DFT results

Formula; System; Method; Remark; C_Q(⁶⁷Zn) [MHz]
amorphous oxide with a metal composition of In:Ga:Zn = 4:2:3; "Zn atom (bonded to 5 O; 3.91 Å from the defect) at an O vacancy holding one H (charge -1; as H on metal; the missing O was bonded to 3 In; nearest metals In at 1.7 Å, In at 2.1 Å, In at 2.3 Å, Ga at 3.0 Å and Zn at 3.1 Å)"; HSE06 on r²SCAN geometries; "such values missed their lab check; a learned potential made the glass; it may ionize in a larger cell; metals trap two of the electrons, and in HSE06 such forms are almost never as stable as charge +1"; -16.3